First-principles data

Crystal; System; Method; Remark; Desorption energy of the etch product [eV]
am-HfO2 with 6.7 F per nm² of surface; reaction Hf(HCOO)3* + F* → Hf vacancy + HfF(HCOO)3(g) at a top Hf atom (originally bonded to 5 F and 1 O), simulation cell with a 1.19 nm² cross-section parallel to the surface; ωB97M-V//r2SCAN+rVV10; "not checked against measurements; a state may be metastable; one patch of a glass that a learned potential made; the surface is metastable, as it has a lower form"; 5.65
surface-fluorinated α-Al2O3(0001), 15.3 F nm⁻²; reaction AlBr2* + F* → Al vacancy + AlFBr2(g) at a top Al atom (originally bonded to 3 O and 3 F), simulation cell with a 1.37 nm² cross-section parallel to the surface; ωB97M-V//r2SCAN+rVV10; "not checked against measurements; a state may be metastable"; 2.10
amorphous AlF3; reaction Al(PMe3)* + 3 F* → Al vacancy + AlF3(PMe3)(g) at a top Al atom (originally bonded to 5 F), 1.39 nm² cell; HSE06-D3(BJ)//r2SCAN+rVV10; "not checked against measurements; a state may be metastable; one site of one small amorphous model"; 3.48